formula; space group; case; theory; remark; result
amorphous phase of In-Ga-Zn-O with 3:1:1 cation stoichiometry; -; "In atom (bonded to 5 O; 2.72 Å from the defect) at interstitial H (charge +1; as a hydroxyl; nearest metals Ga at 2.4 Å, In at 2.6 Å, In at 2.7 Å, Zn at 2.8 Å and In at 3.0 Å)"; r²SCAN; "such values missed their lab check, which had only other elements; a learned potential made the glass"; "¹¹⁵In nuclear quadrupole coupling constant (C_Q) -150 MHz; EFG asymmetry parameter η 0.30"
amorphous HfO2 surface at a coverage of 6.7 F atoms per nm²; -; "surface O atom (bonded to 3 Hf, and to Al of the adsorbate; 3.1 Å below the adsorbate-free surface's top heavy atom) beside intact adsorbed AlMe2Cl, θ = 0.84 nm⁻²"; r2SCAN ΔSCF on r2SCAN+rVV10 geometries; "its lab check passed, but had no case like this; one small patch, and a learned potential made the glass; the surface is metastable, as it has a lower form"; "O 1s core-level binding energy (CLBE, from the surface's pre-adsorption vacuum level, aligned to one measured peak) 536.63 eV; O 1s relative binding energy (substrate line set to zero) 1.00 eV; O 1s BE shift from the substrate line (initial-state part only) 0.79 eV; final-state (screening) contribution to the O 1s binding energy shift from the substrate line 0.21 eV"
amorphous SiO2 with 4.1 F per nm²; -; ligand transfer F* + AlCl3 → Cl* + AlFCl2, which hands Cl to a top Si atom (originally bonded to 3 O and 1 F), 1.45 nm² cell; transition-state theory on HSE06-D3(BJ)//r2SCAN+rVV10; "r2SCAN+rVV10 missed its lab check on barriers; a higher saddle may lie on the way; one patch of a glass that a learned potential made; the products lie above the transition state; the surface is metastable, as it has a lower form"; "base-10 logarithm of the forward rate per unoccupied site in s⁻¹, from the gas at 1 Torr, 150 °C -2.1; base-10 logarithm of the forward rate per unoccupied site in s⁻¹, from the gas at 1 Torr, 250 °C -1.5; base-10 logarithm of the forward rate per unoccupied site in s⁻¹, from the gas at 1 Torr, 350 °C -1.1; common logarithm of the elementary-step rate constant in s⁻¹ at 150 °C, referenced to the adsorbed state -1.0; common logarithm of the elementary-step rate constant in s⁻¹ at 250 °C, referenced to the adsorbed state 1.6; common logarithm of the elementary-step rate constant in s⁻¹ at 350 °C, referenced to the adsorbed state 3.3"
one N atom on free-standing monolayer 1H-WS2 with two S vacancies, one in each face and as close as they can be; -; -; RPBE-D3(0) on r2SCAN+rVV10 geometries; barely checked against measurements; "adsorption energy at the most favorable site (isolated-atom reference, positive if exothermic) 6.20 eV; deepest-site energy referenced to half the gas-phase N2 energy, negative if favorable -1.17 eV; energy of the most stable site referenced to the pristine-sheet adatom -4.96 eV"
β-Si3N4(0001) functionalized with NH2 at 6.0/nm² and NH at 6.0/nm²; -; "band of the bend of NH bonded to two Si (mixed with the antisymmetric Si-N stretch of NH bonded to two Si; the higher in wavenumber of 2 such; one mode per cell) at the reacting site before the step N-HfCl(NH2)2* + NH3 → N-Hf(NH2)3* + HCl (earlier: HfCl4 binds at N-H and loses Cl as HCl, then NH3 replaces the grafted group's Cl with NH2, releasing HCl (twice)), 1.5 nm² per periodic cell"; rev-vdW-DF2; not checked against measurements; IR intensity per cell with the field normal to the surface 3.4 km/mol
interstitial O near the interface of amorphous Al2O3 on amorphous InGaZn4O7; -; 0.7 Å into the amorphous Al2O3 from interface 1, bonded to 1 Al + 3 Zn at charge +1, bonded to 1 Al + 1 Ga + 1 Zn at charge -2; r²SCAN; "one site in one model; a metastable level in HSE06; the glass itself may hold the carrier; the defect moves or rebonds away from this site; not converged with the cell's size; its depth differs with its charge; the same calculation in HSE06 missed its lab check"; E(+1/-1) − EV, with EV of amorphous InGaZn4O7 0.12 eV
fluorinated (111) facet of bixbyite In2O3 carrying 3.4 F per square nanometre; -; reaction In* + 3 F* + 3 Hdmae(g) → In vacancy + In(dmae)3(g) + 3 HF(g) (dmae = 2-dimethylaminoethoxide) at a top In atom (originally bonded to 3 O and 3 F), 1.78 nm² slab cell; HSE06-D3(BJ)//r2SCAN+rVV10; r2SCAN+rVV10 missed its lab check on which materials etch; overall reaction energy per removed atom 5.38 eV
cobalt disilicide (CoSi2); Fm-3m; V_Si–O complex; RPBE on rescaled r2SCAN geometries; not checked against measurements; "log₁₀ cv for 50% O trapping at 100 °C (cv in vacancies per host atom) -6.2; log₁₀ cv for 50% O trapping at 400 °C (cv in vacancies per host atom) -3.3; log₁₀ cv for 50% O trapping at 800 °C (cv in vacancies per host atom) -1.9"
GaAl7N8; Cm; Re_Ga defect, ordered phase of the alloy; HSE06; -; "Re–N nearest-neighbour bond length for charge +1 1.92 Å; magnitude of the Re displacement from its lattice site for defect charge +1 0.27 Å; Re–N nearest-neighbour bond length for charge 0 1.99 Å; magnitude of the Re displacement from its lattice site for defect charge 0 0.41 Å; Re–N nearest-neighbour bond length for charge -1 2.08 Å; magnitude of the Re displacement from its lattice site for defect charge -1 0.14 Å"
solid Al3(C6H18PSi2)3H6 (C6H18PSi2 has SMILES C[Si](C)(C)[P-][Si](C)(C)C); -; molecular crystal, space group P63; rev-vdW-DF2; "this method missed its lab check on differences between like compounds; melting and decomposition are ignored; this method overstates metal-organics' vapor pressures, on average over tenfold; this functional's sublimation energies depend on the pseudopotentials"; "log10 VP (Pa, 25 °C) -10.1; log10 VP (Pa, 200 °C) 0.6; log10 VP (Pa, 250 °C) 2.3; log10 VP (Pa, 300 °C) 3.7; sublimation temperature T_sub at a vapour pressure of 1 mmHg 518 K"
clean Ge(100)-p(2×2) with buckled dimers; -; Co atom (bonded to 5 C and Co) of intact adsorbed dicobalt hexacarbonyl tert-butylacetylene, θ = 0.78 nm⁻²; r2SCAN ΔSCF on r2SCAN+rVV10 geometries; "not checked against measurements; partly dissociated, with a bond stretched by over 18%; less sure for a transition metal in a compound"; "core-level Co 2p3/2 binding-energy shift (relative to Co bonded to 5 C and Co in gaseous CCTBA) -1.37 eV; initial-state part of the Co 2p3/2 shift (relative to Co bonded to 5 C and Co in gaseous CCTBA) 0.23 eV; final-state (screening) part of the Co 2p3/2 shift (relative to Co bonded to 5 C and Co in gaseous CCTBA) -1.60 eV"
vacancy-compensated Lu-doped HfO2 (monoclinic, P21/c) with 6.25% Lu on cation sites and 1.56% vacancies on O sites; -; on a (111) polar-phase template at -2% epitaxial strain, in its own energetically favored orientation, one Hf30Lu2O63 quasirandom configuration; PBEsol; "not checked against measurements; the monoclinic phase is strongly distorted"; energy above the polar Pca2_1 film 5.0 meV per formula unit
ZnTe; F-43m; O on Te's site, neutral, O relaxed off the site; r2SCAN + T-matrix; not checked against measurements; lowest resonance frequency in phonon scattering from the phase shifts, including broad resonances 1.9 THz
cubic Y2O3; Ia-3; Ge on Y's site next to Ge on Y's site, charge 0, on the Y site with 6 O at 2.25 to 2.33 Å and the Y site with 6 O at 2.28 Å, atom: Ge with 3 O at 1.91 to 2.04 Å, part of the defect; r2SCAN ΔSCF; such values missed their lab check; "Ge 2p XPS chemical shift vs. Ge on the Y site (q = +1) -1.76 eV; Ge 2p initial-state CLS vs. Ge_Y (q = +1) -1.64 eV; final-state relaxation contribution to the Ge 2p BE shift (reference: Ge on the Y sublattice at charge +1) -0.12 eV"
adsorbate-free rutile-type GeO2(110); -; ordered monolayer of the alcohol C8H18O (R-OH → RO* + H*, R = octyl, H* on a surface anion), 3.74 molecules/nm², 2 per cell; BEEF-vdW on rev-vdW-DF2 geometries; "not checked against measurements; sensitive to the slab's thickness; protons moved, so the layer isn't quite the equation's product"; energy change per molecule on reaction of the gas with the uncoated surface (negative if energy is released) -1.56 eV
elementary step cyclo[C(CHC)CH(O)CHCHCH]* → cyclo[C(CHC)CH(O)CHCCH]* + H* on the Rh(100) surface; -; -; rev-vdW-DF2; this method missed its lab check; reaction barrier measured from the adsorbed reactant 0.97 eV
gallium mononitride (GaN); -; N_Ga defect, charge +3, Cs symmetry, atom: the defect's N, with 3 N as neighbours; r²SCAN; -; "highest single-atom vibrational wavenumber with all other atoms frozen 948 cm^-1; middle principal Einstein frequency of the atom with the rest of the lattice held fixed 802 cm^-1; Einstein wavenumber along the softest principal axis (all other atoms fixed) 645 cm^-1"
reaction Co(tmeda)Cl2* → Co(CH3N(CH2)CH2CH2N(CH3)CH3)Cl2* + H* on Co/Si-terminated CoSi(100) precovered with 3.8 I per nm²; -; 1.56 nm² cell, tmeda: tetramethylethylenediamine; harmonic transition-state theory on rev-vdW-DF2; "this method missed its lab check on clean surfaces' barriers; the search may have missed a lower arrangement of the layer; any barrier to entering the layer is left out; may be too fast, as any rise to the separated fragments isn't counted"; log₁₀ of the reaction probability per gas-surface collision at 300 °C, without blocking by the layer 0.0
amorphous Ga-Zn oxide (Ga:Zn = 2:1); -; O atom (bonded to 2 Ga and 1 Zn at 1.82 to 2.05 Å), defect-free, quenched sample 8; r²SCAN; "such values missed their lab check; a learned potential made the glass; the sign means little, as η is near 1"; "NQCC C_Q for ¹⁷O 4.88 MHz; EFG asymmetry parameter η 0.91"
TiSi2O6 in non-crystalline form; -; reaction Si-O + NH3 → Si-NH2 + H-O of one molecule with one Si-O bond, attack on Si with 4 O ligands, at one bond of length 1.64 Å selected for a low TS, leaving O attached to 1 Si and 1 Ti at 140° relative to the bond; PBE0-D3(BJ) on r2SCAN+rVV10 geometries; "barely checked against measurements; a learned potential made the glass; other bonds change too; probably about 0.2 eV too low, to judge by coupled cluster on molecules; the search is unsure in glasses with a metal; includes the molecule's move from another atom, where it may react more easily"; activation energy relative to the molecule's lowest-energy state next to the bond 0.99 eV
rhombohedral perovskite lanthanum aluminum oxide; -; P_i defect; r2SCAN with HSE06 band edges; "a lower state may be missing; r2SCAN misplaces the host's 4f levels; the host's gap may be too narrow"; "trap level Et − Ev (3+/+) 3.02 eV; trap depth Ec − Et (3+/+) 2.30 eV; trap level Et − Ev (+/-) 3.70 eV; trap depth Ec − Et (+/-) 1.62 eV"
In atom dissolved interstitially in amorphous Zn2SiO4; -; charge: +3, configurational average over supercells; r²SCAN; "not checked against measurements; a learned potential made the glass; a lower path may be missing"; Em for migration 10 Å away from the lowest-energy site 3.07 eV
hydroxylated α-Al2O3(0001) surface (15.3 bridging OH nm⁻²); -; "reaction O-WCl4* + H2O → O-WCl3(OH)* + HCl (co-reactant's ligand exchange; following O-H* + WCl5 → O-WCl4* + HCl; the grafted W is bonded to one O of the surface), in-plane supercell area 1.37 nm²"; r2SCAN+rVV10; -; "Bader charge of reacting W (TS) 2.43 e; Bader charge of reacting Cl (TS) -0.73 e; Bader charge of reacting O (TS) -1.20 e; Bader charge of reacting H (TS) 0.62 e"
pristine ruthenium (0001) substrate; -; "surface Ru atom (bonded to 9 Ru, and to 2 C of the adsorbate; 0.1 Å above the adsorbate-free surface's top heavy atom) beside intact adsorbed 2,2,6,6-tetramethyl-3,5-heptanedione (enol), θ = 0.63 nm⁻²"; PBEsol ΔSCF on r2SCAN+rVV10 geometries; its lab check passed, but had no case like this; "EB(Ru 3d5/2) (EF = 0, calibrated to one experimental line) 279.71 eV; Ru 3d5/2 relative binding energy (substrate line set to zero) -0.29 eV"
BN; F-43m; C on N's site next to C on N's site, charge +1, spin 1/2, about C2v symmetry, nucleus: N with 4 B at 1.54 to 1.57 Å, 2.43 Å from the atom with the most spin, mean of 2 alike; r2SCAN on HSE06 geometries; -; "¹⁴N NQCC 0.17 MHz; atomic spin population (Voronoi partitioning) 0.067 electrons"
H loss from Si3H8* to give SiH3SiH2SiH2* and H* on the Si-terminated (110) facet of Mo3Si already carrying 8.9 Cl adatoms per nm²; -; slab cell with a surface area of 1.35 nm²; harmonic transition-state theory on optB88-vdW//rev-vdW-DF2; "the same calculation in rev-vdW-DF2 missed its lab check on clean surfaces' barriers; the surface itself rearranges; the layer rearranges into a higher form than its reference, and a lower one may exist; an adsorbed state may be short-lived; the barrier may be too high, as the path starts above the reactants' lowest state; the saddle has no imaginary mode on a rigid slab; the barrier may be too low, as DFT didn't follow the whole path"; base-10 logarithm of the per-site reverse rate constant in s⁻¹ at 300 °C and unit coverages 2.2
rock-salt Al0.67Sc0.33N co-doped with 4.17 at.% Ca and 4.17 at.% Ti (cation basis); -; σ = 0, single SQS configuration, Al28Sc16Ti2Ca2N48; PBEsol; not checked against measurements; lattice parameter a 4.254 Å
beta-gallia; -; Ca_Ga-Li_i pair, charge +1, spin 1/2, on the Ga site with 6 O at a mean 2.00 Å, about C1 symmetry, nucleus: O with 2 Ga at 1.91 to 2.07 Å and 1 Ca at 2.31 Å, with the most spin; HSE06; -; "Fermi contact hyperfine coupling a_iso of ¹⁷O -56.1 MHz; anisotropic ¹⁷O hyperfine coupling constant b (A∥ = a + 2b) -127 MHz; electric quadrupole interaction constant eQV_zz/h of O-17 -14.2 MHz; EFG asymmetry parameter η 0.56; atomic spin population (Voronoi partitioning) 0.852 electrons; Ns↑ − Ns↓ in the atom's PAW sphere 0.013 electrons"
N substituting for O, with H added, near the a-HfO2/a-In2O3 interface; -; 2.3 Å into the a-In2O3 from interface 1; HSE06; "one site in one model; a metastable level; the glass itself may hold the carrier; the passivant doesn't stay bonded at the defect; includes a wider rearrangement of the stack; this method missed its lab check"; "E(+4/+3) − EV, with EV of amorphous In2O3 1.25 eV; E(+3/+2) − EV, with EV of amorphous In2O3 1.88 eV"
V_O near the interfaces of a HfO2/SiO2 bilayer on Si(110); -; 0.9 Å into the amorphous HfO2 from interface 2, the first interface of SiO2 with HfO2, total charge +1, reaction: H in the O vacancy → the vacancy + H on a nearby anion; r2SCAN + harmonic transition-state theory; "one path at one site in one model; only H's modes are counted; no tunnelling; not checked against measurements"; "KIE (kH/kD) of the forward reaction at 125 °C 1.6; KIE (kH/kD) of the forward reaction at 400 °C 1.5"
HF2⁻-mediated Si–O bond scission in the SiO2 model cluster Si(OSiH3)F2-OSiH3 in water; -; without additional explicit water molecules, etchant 1 mol L⁻¹, associative route; LC-ωPBE-D3(BJ)/SMD//B3LYP-D4; "this method missed its lab check; with so few waters the separated reactants lie too high, so the etchant seems too reactive"; "ΔGRC relative to isolated reactants (T = 25 °C) 19.1 kJ mol⁻¹; G(TS1) − G(separated reactants) for Si–F formation at 25 °C 20.4 kJ mol⁻¹; relative Gibbs energy of intermediate 1 (adduct, 25 °C, separated reactants = 0) -1.5 kJ mol⁻¹; ΔG‡ of TS2 (Si–F bond making with H transfer, 25 °C) measured from the separated reactants 65.2 kJ mol⁻¹; Gibbs free energy change from the separated reactants to the second intermediate, an adduct, at 25 °C 3.9 kJ mol⁻¹; Int3 adduct free energy vs. free reactants (25 °C) 1.9 kJ mol⁻¹"
bare m-ZrO2(001) surface; -; etch step SF6(g) → F (on 2 Zr) + SF5 (on 1 O and 1 Zr) (SF6 breaking its S-F bond), 1.07 nm² slab cell; transition-state theory on r2SCAN+rVV10; "not checked against measurements; a lower path may exist; the surface is metastable, as it has a lower form"; "base-10 logarithm of the forward rate per unoccupied site in s⁻¹, from the gas at 1 Torr, 25 °C -8.8; base-10 logarithm of the forward rate per unoccupied site in s⁻¹, from the gas at 1 Torr, 250 °C -3.5; base-10 logarithm of the forward rate per unoccupied site in s⁻¹, from the gas at 1 Torr, 600 °C -0.4; common logarithm of the elementary-step rate constant in s⁻¹ at 25 °C, referenced to the adsorbed state -4.8; common logarithm of the elementary-step rate constant in s⁻¹ at 250 °C, referenced to the adsorbed state 3.2; common logarithm of the elementary-step rate constant in s⁻¹ at 600 °C, referenced to the adsorbed state 7.6"